DFT results

Compound & Space group & System & Theory & Remark & Result & expt. \\
\hline
As2TeSe2 & #12 & - & r²SCAN's bands fitted to HSE06's (with spin-orbit coupling) & - & E_g used (HSE06+SOC) 0.91 eV & - \\
Pr3NiGa & Pmc21 & - & DFT (r2SCAN) & 4f moments left out & total magnetic moment per atom 0.00 Bohr magnetons per atom & - \\
Cu2SeCl & #122 & - & hybrid DFT (HSE06) & - & total magnetic moment per atom 0.25 Bohr magnetons per atom & - \\
MgHgTe2 & #122 & temperature: 300 & hybrid DFT (HSE06) & - & phonon thermal conductivity along c at 300 K from Boltzmann transport calculations with the HSE06 hybrid functional 1.20 W/(m·K) & - \\
Li3Zn2SbO6(131) slab & #12 & - & DFT (r2SCAN) & - & surface energy 0.93 J/m^2 & - \\
FeCuSb & #129 & - & DFT (r2SCAN) & - & calculated density 8.37 g/cm3; decomposition energy (negative if stable) 47 meV per atom; E_coh per atom 3.65 eV atom⁻¹; N(E_F) 0.38 per eV per atom & - \\
Hf2Sn & #194 & spin-orbit: if heavy & derived from Eliashberg theory (on r²SCAN's linear response, with PBEsol's spin-orbit correction) & - & J_d (clean limit) 0.00 MA/cm² & - \\
Heusler Ni2NbGa(211) slab & - & NSP calculation & DFT (r2SCAN) & - & surface energy 2.13 J/m^2 & - \\
CuHg2BSe4 & I-42m & (102) surface & r²SCAN+rVV10 & - & surface energy 0.32 J/m^2 & - \\
Ag2AuF & #160 & - & DFT (r2SCAN) & - & E_form -0.64 eV atom⁻¹ & - \\
Y2W2O9 & #14 & - & hybrid DFT (HSE06) & - & calculated minimum direct band gap 4.73 eV; calculated band gap including spin-orbit coupling 4.72 eV; calculated density 7.28 g/cm3; decomposition energy (negative if stable) 54 meV per atom & - \\
MgCdSeS & #156 & - & r²SCAN+rVV10 & - & average volume per atom 25.4 Å³/atom & - \\
half-Heusler VRuSb & #216 & - & r²SCAN+rVV10 & - & average volume per atom 17.9 Å³/atom & - \\
ZrSiO4 & #141 & gap: HSE06, wavelength: 589, thickness: 500 & r²SCAN with independent particles and HSE06's gap & - & polarization-dependent absorption edge shift 0.01 eV; linear absorption coefficient at a wavelength of 589 nm 0.00 per μm; theoretical maximum solar cell efficiency for a film 500 nm thick 0.0 %; ε_∞ (IPA) 3.57; Abbe number 51.5 & electronic permittivity = 3.84 (zircon, above 10^12 Hz) \\
LaRu2C2 & I4/mmm & spin-orbit: if heavy & phonons alone in r²SCAN, at 300 K & - & electron-phonon resistivity ρ_e-ph at T = 300 K 40.64 μΩ cm; electron MFP at 300 K (r²SCAN, incl. SOC correction if any) 4.0 nm & - \\
CuZn3InS5 & C2221 & temperature: 300, grain: 20 & hybrid DFT (HSE06) & - & lattice contribution to the thermal conductivity at 300 K, maximum over all directions (Boltzmann transport, HSE06) 13.67 W/(m·K); isotropic average of κ_l at 300 K in the absence of isotopic disorder (HSE06 Boltzmann transport calculation) 12.35 W/(m·K); relative weight of the four-phonon channel in the scattering of phonons that carry heat, from HSE06-based Boltzmann transport at 300 K 15.3 %; HSE06 BTE mean free path Λ_50 at 50% thermal conductivity accumulation at 300 K 256.0 nm; κ_lat (a axis, 300 K, HSE06 BTE) 10.31 W/(m·K); κ_lat along the b axis at 300 K from the phonon Boltzmann equation in HSE06 12.59 W/(m·K) & - \\
Sc4Bi3Se & #65 & - & DFT (r2SCAN) & - & average volume per atom 25.4 Å³/atom & - \\
SrAuGa(211) slab & #198 & - & DFT (r2SCAN) & - & surface energy 0.82 J/m^2 & - \\
BiInSe & #62 & - & r²SCAN+rVV10, without spin-orbit coupling, at 300 K & - & electron density-of-states effective mass 0.19 m0; valence-band DOS effective mass 1.61 m0 & - \\
SrIrSi3 & I4mm & - & DFT (r2SCAN) & - & G-modulus 57 GPa; E 147 GPa & - \\
Ag2MoCl6 & R-3 & - & r²SCAN+rVV10 & - & average volume per atom 22.7 Å³/atom & - \\
Cu2MgSiSe3S & Cm & (001) surface & r²SCAN+rVV10 & - & surface energy 0.49 J/m^2 & - \\
AuAs2 & #205 & - & DFT (r2SCAN) & - & bulk modulus B_0 101 GPa & - \\
ScHf5N5 & #160 & - & DFT (r2SCAN) & - & bulk resistivity at room temperature 33.5 μΩ cm & - \\
pyrochlore Bi2Sn2O7 & #227 & - & DFT (r2SCAN) & - & total magnetic moment per atom 0.00 Bohr magnetons per atom & - \\
In4PS3 & #139 & - & DFT (PBEsol) & - & logarithmic average phonon frequency ω_log 16.9 meV; clean-limit London penetration depth 41 nm; ξ_clean 173 nm; superconducting gap anisotropy on the Fermi surface 39 %; electron–phonon coupling constant times mean square phonon energy 249 meV² & - \\
Ti3Si4 & Cmcm & - & DFT (r2SCAN) & - & G-modulus 85 GPa; E 212 GPa & - \\
Cu2GaAlS4(101) slab & #82 & - & r²SCAN+rVV10 & - & surface energy 0.73 J/m^2 & - \\
BaBAsO5 & #152 & - & DFT (r2SCAN) & - & calculated density 4.57 g/cm3; decomposition energy (negative if stable) -22 meV per atom; E_coh per atom 5.56 eV atom⁻¹ & - \\
wurtzite-stannite Cu2HgGeS4 & Pmn21 & - & HSE06, with r²SCAN's spin-orbit correction & - & calculated photodiode band gap 1.22 eV & - \\
Y5Si3 & P63/mcm & - & DFT (r2SCAN) & - & minimum over directions of the phonon-limited resistivity ρ at 300 K (r2SCAN, with SOC correction if any) 131.64 μΩ cm & - \\
rutile TiO2 & P42/mnm & - & an independent-particle absorption spectrum (r²SCAN, shifted to HSE06's gap) & - & calculated offset of the absorption edge above E_g 0.49 eV; Δn(589 nm) 0.211; refractive index at a wavelength of 589 nm 2.56 & size of the birefringence = 0.287 (rutile, at 589 nm), refractive index = 2.616 (rutile, at 589 nm, lower of two principal indices) \\